Calculated properties

| Formula | Symmetry | Method | Remark | Mixing energy relative to GaGeSe and AlGeSe in the R-3m structure [meV per atom] |
|---|---|---|---|---|
| monoclinic AlGa₃Ge₄Se₄ | Pm | HSE06+D3(BJ) | doubtful: it includes the strain energy of another functional's geometry | -1.576 |